Calculated properties

With r2SCAN, we obtain for a Ga atom (bonded to 4 O; 2.76 Å from the defect) at an O vacancy (charge +2; the missing O was bonded to 3 Ga; nearest metals Ga at 1.7 Å, Ga at 2.0 Å, Ga at 2.8 Å, Ga at 3.3 Å and Ga at 3.3 Å) in amorphous form of Ga₂O₃ (remark: such values missed their lab check; a learned potential made the glass; includes a lasting rearrangement of the glass) a ⁷¹Ga quadrupolar coupling constant C_Q of 22.6 MHz and a η (EFG) of 0.78.
Calculations on a Ga atom (bonded to 4 O; 3.29 Å from the defect) at interstitial H (charge +1; as a hydroxyl; nearest metals Ga at 2.3 Å, Ga at 2.6 Å, In at 2.7 Å, Zn at 3.0 Å and Ga at 3.2 Å) in amorphous In-Ga-Zn oxide (In:Ga:Zn = 1:4:1) with r2SCAN (remark: such values missed their lab check; a learned potential made the glass) yield a ⁷¹Ga quadrupolar coupling constant C_Q of -12.2 MHz and a η (EFG) of 0.14.
Calculations on a Ga atom (bonded to 5 O at 1.85 to 2.04 Å) in amorphous In-Ga oxide (In:Ga = 1:2) (defect-free, quenched sample 6) with r2SCAN with semicore states (remark: such values missed their lab check; a learned potential made the glass) yield a ⁷¹Ga quadrupolar coupling constant C_Q of 13.2 MHz.
Calculations on a Ga atom (bonded to 4 O; 3.79 Å from the defect) at an O vacancy (charge +2; the missing O was bonded to 3 Ga; nearest metals Ga at 1.8 Å, Ga at 1.9 Å, Ga at 3.3 Å, Ga at 3.5 Å and Ga at 3.6 Å) in non-crystalline In-Ga oxide of metal composition In:Ga = 1:5 with LAK on r2SCAN geometries (remark: such values missed their lab check; a learned potential made the glass; includes a lasting rearrangement of the glass) yield a ⁷¹Ga quadrupolar coupling constant C_Q of 24.0 MHz.
Calculations on a Ga atom (bonded to 4 O; 3.42 Å from the defect) at an O vacancy (charge 0; the missing O was bonded to 3 In; nearest metals In at 1.9 Å, In at 1.9 Å, In at 2.5 Å, In at 3.0 Å and Ga at 3.4 Å) in a-In–Ga–Zn–O with cation ratio In:Ga:Zn = 3:2:1 with r2SCAN (remark: such values missed their lab check; a learned potential made the glass) yield a ⁷¹Ga quadrupolar coupling constant C_Q of 16.7 MHz and a η (EFG) of 0.52.
With r2SCAN with semicore states, we obtain for a Ga atom (bonded to 4 O at 1.83 to 1.86 Å) in amorphous Ga-Zn oxide (Ga:Zn = 5:1) (defect-free, quenched sample 4) (remark: such values missed their lab check; a learned potential made the glass) a ⁷¹Ga quadrupolar coupling constant C_Q of 9.8 MHz.
Calculations on a Ga atom (bonded to 4 O; 3.23 Å from the defect) at an O vacancy holding two H (charge 0; as two H on metals; the missing O was bonded to 2 Ga and 2 Zn; nearest metals Zn at 1.7 Å, Ga at 2.0 Å, Ga at 2.2 Å, Zn at 2.4 Å and Zn at 3.5 Å) in non-crystalline Ga-Zn oxide of metal composition Ga:Zn = 2:1 with LAK on r2SCAN geometries (remark: such values missed their lab check; a learned potential made the glass) yield a ⁷¹Ga quadrupolar coupling constant C_Q of 11.4 MHz.
Calculations on a Ga atom (bonded to 4 O; 3.97 Å from the defect) at an O vacancy holding one H (charge -1; as H on metal; the missing O was bonded to 1 Ga and 2 Zn; nearest metals Zn at 1.2 Å, Zn at 1.8 Å, Ga at 1.9 Å, Zn at 3.3 Å and Ga at 3.8 Å) in a-InGaZnO₄ at a low density of 5.53 g/cm³ with r2SCAN (remark: such values missed their lab check; a learned potential made the glass; it may ionize in a larger cell; metals trap two of the electrons, and in HSE06 such forms are almost never as stable as charge +1) yield a ⁷¹Ga quadrupolar coupling constant C_Q of -16.2 MHz and a η (EFG) of 0.76.
Calculations on a Ga atom (bonded to 4 O; 3.66 Å from the defect) at an O vacancy (charge +2; the missing O was bonded to 2 Ga and 1 Zn; nearest metals Zn at 2.1 Å, Ga at 2.1 Å, Ga at 2.5 Å, Ga at 3.1 Å and Ga at 3.7 Å) in non-crystalline Ga-Zn oxide of metal composition Ga:Zn = 1:1 with LAK on r2SCAN geometries (remark: such values missed their lab check; a learned potential made the glass; includes a lasting rearrangement of the glass) yield a ⁷¹Ga quadrupolar coupling constant C_Q of -13.4 MHz.
With r2SCAN, we obtain for a Ga atom (bonded to 4 O; 3.49 Å from the defect) at an O vacancy holding one H (charge -1; as H on metal; the missing O was bonded to 2 Ga and 1 Zn; nearest metals Ga at 1.5 Å, Ga at 1.7 Å, Zn at 2.3 Å, Ga at 3.2 Å and Ga at 3.3 Å) in a-In–Ga–Zn–O with cation ratio In:Ga:Zn = 1:3:2 (remark: such values missed their lab check; a learned potential made the glass; metals trap two of the electrons, and in HSE06 such forms are almost never as stable as charge +1) a ⁷¹Ga quadrupolar coupling constant C_Q of -16.0 MHz and a η (EFG) of 0.57.